HSE06 + SOC predicts that holes in the valence band of monoclinic LaGaTiO5 (space group C2/c) has a thermoelectric power at 300 K and a carrier density of 1e+18 cm⁻³ of 691 μV K⁻¹, a thermoelectric power at 300 K and a carrier density of 1e+19 cm⁻³ of 493 μV K⁻¹, a thermoelectric power at 300 K and a carrier density of 1e+20 cm⁻³ of 298 μV K⁻¹ and a thermoelectric power at 300 K and a carrier density of 1e+21 cm⁻³ of 130 μV K⁻¹.

r2SCAN + SOC gives conduction electrons in orthorhombic CsHSi2O5 (space group Pnma) a thermoelectric power at 300 K and a carrier density of 1e+18 cm⁻³ of -404 μV K⁻¹, a thermoelectric power at 300 K and a carrier density of 1e+19 cm⁻³ of -213 μV K⁻¹ and a thermoelectric power at 300 K and a carrier density of 1e+20 cm⁻³ of -69 μV K⁻¹.

HSE06 + SOC gives holes in the valence band of monoclinic Ag2HgGeTe3S (space group Cm) a thermoelectric power at 300 K and a carrier density of 1e+18 cm⁻³ of 356 μV K⁻¹, a thermoelectric power at 300 K and a carrier density of 1e+19 cm⁻³ of 182 μV K⁻¹, a thermoelectric power at 300 K and a carrier density of 1e+20 cm⁻³ of 94 μV K⁻¹ and a thermoelectric power at 300 K and a carrier density of 1e+21 cm⁻³ of 46 μV K⁻¹.

HSE06 + SOC gives electrons in Na(CH4ON2)Cl·H2O (space group C2) a thermoelectric power at 300 K and a carrier density of 1e+18 cm⁻³ of -422 μV K⁻¹, a thermoelectric power at 300 K and a carrier density of 1e+19 cm⁻³ of -230 μV K⁻¹ and a thermoelectric power at 300 K and a carrier density of 1e+20 cm⁻³ of -78 μV K⁻¹.

r2SCAN + SOC gives conduction electrons in tetragonal Ca5As3F (space group I4/mcm) a thermoelectric power at 300 K and a carrier density of 1e+18 cm⁻³ of -526 μV K⁻¹, a thermoelectric power at 300 K and a carrier density of 1e+19 cm⁻³ of -330 μV K⁻¹, a thermoelectric power at 300 K and a carrier density of 1e+20 cm⁻³ of -152 μV K⁻¹ and a thermoelectric power at 300 K and a carrier density of 1e+21 cm⁻³ of -46 μV K⁻¹.

HSE06 + SOC gives holes in the valence band of SD-Li2PO2N (remark: The holes are so heavy that they may hop rather than move in bands, which the calculation assumes) a thermoelectric power at 300 K and a carrier density of 1e+18 cm⁻³ of 831 μV K⁻¹, a thermoelectric power at 300 K and a carrier density of 1e+19 cm⁻³ of 632 μV K⁻¹, a thermoelectric power at 300 K and a carrier density of 1e+20 cm⁻³ of 435 μV K⁻¹ and a thermoelectric power at 300 K and a carrier density of 1e+21 cm⁻³ of 243 μV K⁻¹.

r2SCAN + SOC gives holes in the valence band of T2-MgAl2C2 a thermoelectric power at 300 K and a carrier density of 1e+18 cm⁻³ of 608 μV K⁻¹, a thermoelectric power at 300 K and a carrier density of 1e+19 cm⁻³ of 410 μV K⁻¹, a thermoelectric power at 300 K and a carrier density of 1e+20 cm⁻³ of 212 μV K⁻¹ and a thermoelectric power at 300 K and a carrier density of 1e+21 cm⁻³ of 43 μV K⁻¹.

HSE06 + SOC gives electrons in Ba2UO2(PO4)2 (space group P-1) (remark: The electrons are so heavy that they may hop rather than move in bands, which the calculation assumes) a thermoelectric power at 300 K and a carrier density of 1e+18 cm⁻³ of -768 μV K⁻¹, a thermoelectric power at 300 K and a carrier density of 1e+19 cm⁻³ of -570 μV K⁻¹, a thermoelectric power at 300 K and a carrier density of 1e+20 cm⁻³ of -371 μV K⁻¹ and a thermoelectric power at 300 K and a carrier density of 1e+21 cm⁻³ of -164 μV K⁻¹.

HSE06 + SOC predicts that electrons in CaSb2F12 (space group P-1) has a thermoelectric power at 300 K and a carrier density of 1e+18 cm⁻³ of -470 μV K⁻¹, a thermoelectric power at 300 K and a carrier density of 1e+19 cm⁻³ of -276 μV K⁻¹, a thermoelectric power at 300 K and a carrier density of 1e+20 cm⁻³ of -108 μV K⁻¹ and a thermoelectric power at 300 K and a carrier density of 1e+21 cm⁻³ of -24 μV K⁻¹.

r2SCAN + SOC gives holes in the valence band of monoclinic LaAs2P (space group Pm) (remark: The undoped crystal's own electrons and holes change the coefficient by 10 μV/K or more up to 10¹⁹ per cm³ at 300 K, up to 10²⁰ at 600 K and up to 10²¹ at 900 K, and the second set's often at heavier doping and lower temperature too. Those values, of which some even have their sign reversed, hang on the overlap, and on giving electrons and holes the same relaxation time. r2SCAN can close a real gap. HSE06 gives these bands no gap) a thermoelectric power at 300 K and a carrier density of 1e+18 cm⁻³ of -3 μV K⁻¹, a thermoelectric power at 300 K and a carrier density of 1e+19 cm⁻³ of 78 μV K⁻¹, a thermoelectric power at 300 K and a carrier density of 1e+20 cm⁻³ of 154 μV K⁻¹ and a thermoelectric power at 300 K and a carrier density of 1e+21 cm⁻³ of 82 μV K⁻¹.

r2SCAN + SOC predicts that electrons in Sr4Al6O12(SO4) (space group I-43m) has a thermoelectric power at 300 K and a carrier density of 1e+18 cm⁻³ of -406 μV K⁻¹, a thermoelectric power at 300 K and a carrier density of 1e+19 cm⁻³ of -215 μV K⁻¹ and a thermoelectric power at 300 K and a carrier density of 1e+20 cm⁻³ of -69 μV K⁻¹.

r2SCAN + SOC predicts that conduction electrons in rhombohedral InAsO3 (space group R3m) has a thermoelectric power at 300 K and a carrier density of 1e+18 cm⁻³ of -403 μV K⁻¹, a thermoelectric power at 300 K and a carrier density of 1e+19 cm⁻³ of -212 μV K⁻¹ and a thermoelectric power at 300 K and a carrier density of 1e+20 cm⁻³ of -68 μV K⁻¹.

r2SCAN + SOC predicts that holes in the valence band of monoclinic InTaO4 (space group C2/m) has a thermoelectric power at 300 K and a carrier density of 1e+18 cm⁻³ of 705 μV K⁻¹, a thermoelectric power at 300 K and a carrier density of 1e+19 cm⁻³ of 506 μV K⁻¹, a thermoelectric power at 300 K and a carrier density of 1e+20 cm⁻³ of 309 μV K⁻¹ and a thermoelectric power at 300 K and a carrier density of 1e+21 cm⁻³ of 121 μV K⁻¹.

r2SCAN + SOC predicts that holes in the valence band of tetragonal Ba2TbNbO6 (space group I4/m) has a thermoelectric power at 300 K and a carrier density of 1e+18 cm⁻³ of 784 μV K⁻¹, a thermoelectric power at 300 K and a carrier density of 1e+19 cm⁻³ of 585 μV K⁻¹, a thermoelectric power at 300 K and a carrier density of 1e+20 cm⁻³ of 387 μV K⁻¹ and a thermoelectric power at 300 K and a carrier density of 1e+21 cm⁻³ of 190 μV K⁻¹.

HSE06 + SOC gives holes in the valence band of weberite-type La3TaO7 a thermoelectric power at 300 K and a carrier density of 1e+18 cm⁻³ of 637 μV K⁻¹, a thermoelectric power at 300 K and a carrier density of 1e+19 cm⁻³ of 439 μV K⁻¹, a thermoelectric power at 300 K and a carrier density of 1e+20 cm⁻³ of 243 μV K⁻¹ and a thermoelectric power at 300 K and a carrier density of 1e+21 cm⁻³ of 79 μV K⁻¹.

HSE06 + SOC gives holes in the valence band of orthorhombic AlVMoO7 (space group Pnma) a thermoelectric power at 300 K and a carrier density of 1e+18 cm⁻³ of 684 μV K⁻¹, a thermoelectric power at 300 K and a carrier density of 1e+19 cm⁻³ of 486 μV K⁻¹, a thermoelectric power at 300 K and a carrier density of 1e+20 cm⁻³ of 289 μV K⁻¹ and a thermoelectric power at 300 K and a carrier density of 1e+21 cm⁻³ of 105 μV K⁻¹.